With r2SCAN, we obtain for BiU3N4 (P4/mmm) a states at the Fermi level per eV per atom of its element (Bi 6s) of 0.003, a states at the Fermi level per eV per atom of its element (Bi 6p) of 0.17, a states at the Fermi level per eV per atom of its element (U 6d) of 0.046, a states at the Fermi level per eV per atom of its element (U 5f) of 0.72 and a states at the Fermi level per eV per atom of its element (N 2p) of 0.026. With r2SCAN, we obtain for Y6RhS5 (C2/m) a states at the Fermi level per eV per atom of its element (Y 4d) of 0.85, a states at the Fermi level per eV per atom of its element (Rh 4d) of 0.23 and a states at the Fermi level per eV per atom of its element (S 3p) of 0.068. Calculations on BaSnAs (P4/nmm) with r²SCAN+rVV10 yield a states at the Fermi level per eV per atom of its element (Ba 5d) of 0.17, a states at the Fermi level per eV per atom of its element (Sn 5s) of 0.048, a states at the Fermi level per eV per atom of its element (Sn 5p) of 0.43, a states at the Fermi level per eV per atom of its element (As 4s) of 0.003 and a states at the Fermi level per eV per atom of its element (As 4p) of 0.41. Calculations on YTi2Co9 (R-3m) with r2SCAN yield a states at the Fermi level per eV per atom of its element (Y 4d) of 0.65, a states at the Fermi level per eV per atom of its element (Ti 3d) of 0.94 and a states at the Fermi level per eV per atom of its element (Co 3d) of 0.98.